{"compound": "tetragonal AlGa2AgLa", "space_group": "I-4m2, No. 119", "method": "SG4", "computed band gap [eV]": 0.00}
{"compound": "(11-20)-oriented hexagonal CrMoW2N4 surface", "space_group": "P-6m2, No. 187", "system": "7.0 Å film", "method": "DFT-HSE06", "computed band gap [eV]": 0.00}
{"compound": "(110)-oriented cubic HgBaKSb surface", "space_group": "F-43m, No. 216", "system": "14.4 Å film", "method": "DFT-HSE06", "computed band gap [eV]": 1.05}
{"compound": "MoNi2Si2", "space_group": "P4/mbm", "system": "(100) surface, 6.7 Å film", "method": "HISS", "computed band gap [eV]": 0.00}
{"compound": "InZnMg", "system": "(11-20) slab, about 9 Å thick", "method": "DFT-HSE06", "computed band gap [eV]": 0.00}
{"compound": "(11-20)-oriented rhombohedral NiSrSi2 surface", "space_group": "R3m, No. 160", "system": "9.7 Å film", "method": "HSE03", "computed band gap [eV]": 0.00}
{"compound": "Ba2SrIn", "space_group": "I-4", "method": "DFT-PBEsol", "computed band gap [eV]": 0.00}
{"compound": "Zr2Ni4AlSb", "space_group": "C2/m", "method": "DFT-HSE06", "computed band gap [eV]": 0.00}